{"formula": "InSe", "sg": "I4/mmm", "xc": "DFT-PBEsol", "volume [Å³/atom]": 32.2}
{"formula": "In7PAs6", "sg": "R3m", "case": "at 4 GPa", "xc": "DFT-r2SCAN", "volume [Å³/atom]": 26.5}